First-principles data

crystal  case  functional  remark  adsorption energy of the reacted state relative to the gas-phase molecule (negative if exothermic) [eV]
SiHMe3 adsorbed on bare bixbyite Y2O3(111)  coverage 0.52 per nm², reacted: split into SiC3H9 (on O) and H (on Y), 1 Si-H bond opened  rev-vdW-DF2//r2SCAN+rVV10  not checked against measurements; other products may be lower  -1.82
Si2Cl6 adsorbed on bare monoclinic HfO2(001)  coverage 0.95 per nm², reacted: split into Si2Cl4 (on O) and 2 × Cl (on Hf), 2 Si-Cl bonds opened  rev-vdW-DF2//r2SCAN+rVV10  not checked against measurements; the surface is metastable, as it has a lower form; other products may be lower  -4.26
CF2 adsorbed on bare tetragonal SrTiO3(001), SrO-ended  coverage 0.83 per nm², reacted: split into CO (with O from the surface, on Sr), F (on Sr and Ti) and F (on Sr), 2 C-F bonds opened  rev-vdW-DF2//r2SCAN+rVV10  not checked against measurements; the real surface's reconstruction is left out; other products may be lower  -4.76
acetylacetone (enol) adsorbed on bare monoclinic ZrO2(001)  coverage 0.93 per nm², reacted: split into C5H7O2 (on Zr) and H (on O), 1 O-H bond opened  HSE06-D3//r2SCAN+rVV10  the surface is metastable, as it has a lower form; other products may be lower  -4.03
W(CO)6/freestanding 1L-MoS2 with V_S in the top S plane at a concentration of 1 per 16 sites of that plane  coverage 0.72 per nm², reacted: split into WC5O5 (unbound) and CO (on Mo), 1 W-C bond opened and 1 W-O bond formed  r2SCAN+rVV10  not checked against measurements; other products may be lower  -0.85
NH2 adsorbed at the bare WC(0001) surface terminated by W atoms  coverage 1.14 per nm², reacted: split into NH (on W) and H (on W), 1 N-H bond opened  RPBE  the same calculation in r2SCAN+rVV10 missed its lab check; other products may be lower  -4.72
CF precursor or gas species adsorbed on hydroxylated anatase TiO2(001), terminal OH site density 4.7/nm²  coverage 0.78 per nm², reacted: split into CO (with O from the surface, unbound) and F (on Ti), 1 C-F bond opened  rev-vdW-DF2//r2SCAN+rVV10  not checked against measurements; electrons probably enter the slab's conduction band, so it's sensitive to the cell and method; the real surface's reconstruction is left out; other products may be lower  -4.38
ZnEt2 adsorbed on β-Si3N4(0001) with 6.0 Cl and 6.0 NH per nm²  coverage 0.67 per nm², reacted: split into ZnC2H5Cl (with Cl from the surface, unbound) and C2H5 (on Si), 1 Zn-C bond opened  r2SCAN+rVV10  not checked against measurements; other products may be lower  -1.19
O3 adsorbed on bare tetragonal W2N(001), of the β-Mo2N type  coverage 0.68 per nm², reacted: split into 3 × O (on W), 2 O-O bonds opened  rev-vdW-DF2  the same calculation in r2SCAN+rVV10 missed its lab check; the surface is metastable, as it has a lower form; other products may be lower  -12.51
GaMe3 adsorbed on GaN(0001), with three Cl for every four top Ga atoms  coverage 0.95 per nm², reacted: split into GaC2H6Cl (with Cl from the surface, unbound) and CH3 (on Ga), 1 Ga-C bond opened  RPBE-D3//r2SCAN+rVV10  not checked against measurements; the slab has an unscreened polarization field; other products may be lower  -0.89
NO adsorption complex on Si0.5Ge0.5(100)-(2x1) at an chlorine coverage of one atom per dimer atom  coverage 0.82 per nm², reacted: its N on 1 Ge and 1 Si, its O on 1 Si, inserted into a surface bond, and in the surface 2 Ge-Si bonds opened  RPBE-D3//r2SCAN+rVV10  not checked against measurements; one random arrangement of the alloy; other products may be lower  -0.44
HfCp(NMe2)3 adsorbed on hydroxylated β-Ga2O3(010), with 5.8 terminal OH and 5.8 bridging OH per nm²  coverage 0.73 per nm², reacted: HfC11H25N3 (with H2 from the surface, on O)  HSE06-D3//r2SCAN+rVV10  not checked against measurements; other products may be lower  -2.49
O3 on clean InAs(110)  coverage 0.64 per nm², reacted: split into O2 (on As and In) and O (on As and In), 1 O-O bond opened  RPBE-D3//r2SCAN+rVV10  the same calculation in r2SCAN+rVV10 missed its lab check; other products may be lower  -3.60
HNMe2 adsorbed on AlN(0001), with OH on three in four of the top Al atoms and H2O on the rest  coverage 1.00 per nm², reacted: C2H8N (with H from the surface, unbound)  ωB97M-V//r2SCAN+rVV10  not checked against measurements; the slab has an unscreened polarization field; the surface is metastable, as it has a lower form; other products may be lower  -1.08
H2 adsorbed on bare TiN(111), ending in Ti  coverage 1.08 per nm², reacted: split into 2 × H (on Ti), 1 H-H bond opened  vdW-DF2  the same calculation in r2SCAN+rVV10 missed its lab check; other products may be lower  -2.52
InMe3 adsorbed on bare amorphous Al2O3  coverage 0.90 per nm², reacted: split into InC2H6 (on O) and CH3 (on Al), 1 In-C bond opened  rev-vdW-DF2//r2SCAN+rVV10  not checked against measurements; one small patch, and a learned potential made the glass; other products may be lower  -2.13
SiMe3Cl adsorbed on bare rutile GeO2(110)  coverage 0.93 per nm², reacted: split into SiC3H9 (on O) and Cl (on Ge), 1 Si-Cl bond opened  ωB97M-V//r2SCAN+rVV10  not checked against measurements; depends on the slab's thickness; other products may be lower  -2.10
α-cristobalite SiO2(101) with 4.9 NH2 per nm² and adsorbed CO  coverage 0.61 per nm², reacted: CH2NO (with NH2 from the surface, on Si)  HSE06-D3//r2SCAN+rVV10  not checked against measurements; the surface is metastable, as it has a lower form; other products may be lower  -0.61
ZrCl4 adsorbate on zinc-blende ZnS(110) carrying one H2S per outermost Zn, a third of them dissociated (SH + H)  coverage 0.82 per nm², reacted: its Zr on 2 S, 1 of its Cl on 1 Zn, H2S came loose from the slab, and in the surface 1 S-Zn and 1 S-H bonds opened and 1 S-H bond formed  RPBE-D3//r2SCAN+rVV10  not checked against measurements; other products may be lower  -0.86
SiH2Cl2 adsorbed on the bare (111) surface of Si in a (2×2) adatom plus rest-atom reconstruction  coverage 0.65 per nm², reacted: split into SiH2Cl (on Si) and Cl (on Si), 1 Si-Cl bond opened  RPBE-D3//r2SCAN+rVV10  the same calculation in r2SCAN+rVV10 missed its lab check; other products may be lower  -1.87
InMe3 adsorbed on bare Ge(111), with adatoms and rest atoms (2×2)  coverage 0.60 per nm², reacted: split into InC2H6 (on Ge) and CH3 (on Ge), 1 In-C bond opened  r2SCAN+rVV10  this method missed its lab check; other products may be lower  -2.14
acetic acid adsorbed on bare Re(0001)  coverage 0.95 per nm², reacted: split into C2H4O (on Re) and O (on Re), 1 C-O bond opened  rev-vdW-DF2  the same calculation in r2SCAN+rVV10 missed its lab check; other products may be lower  -1.72
HBr on clean NiO(100)  coverage 0.73 per nm², reacted: split into Br (on Ni) and H (on O), 1 Br-H bond opened  RPBE-D3//r2SCAN+rVV10  not checked against measurements; no Hubbard U  -1.38
Si(CH3)3Cl/IrO2(110) (clean surface)  coverage 0.83 per nm², reacted: split into SiC2H6Cl (on Ir and O) and CH3 (on Ir), 1 Si-C bond opened  vdW-DF2  the same calculation in r2SCAN+rVV10 missed its lab check; the thin slab distorts; other products may be lower  -3.65
N adatom on OH/H-terminated GaAs(110) (one OH per top Ga, one H per top As)  coverage 0.74 per nm², reacted: NH (with H from the surface, on As and Ga)  RPBE-D3//r2SCAN+rVV10  not checked against measurements; the surface is metastable, as it has a lower form; other products may be lower  -3.90
InMe3 adsorbed on bare GaSb(110)  coverage 0.63 per nm², reacted: split into InC2H6 (on Sb) and CH3 (on Ga), 1 In-C bond opened  HSE06-D3//r2SCAN+rVV10  the same calculation in r2SCAN+rVV10 missed its lab check  -1.95
HSiMe3 adsorbed on clean Ta(110)  coverage 0.81 per nm², reacted: split into SiC3H9 (on Ta) and H (on Ta), 1 Si-H bond opened  vdW-DF2  the same calculation in r2SCAN+rVV10 missed its lab check; other products may be lower  -1.08
SiHMe3 adsorbed on fluorinated rutile SnO2(110), with 4.7 terminal F and 4.7 bridging F per nm²  coverage 0.78 per nm², reacted: split into SiC2H6 (on F) and CH4 (unbound), 1 Si-H and 1 Si-C bonds opened and 1 C-H bond formed  r2SCAN+rVV10  not checked against measurements; electrons probably enter the slab's conduction band, so it's sensitive to the cell and method; depends on the slab's thickness; other products may be lower  -2.66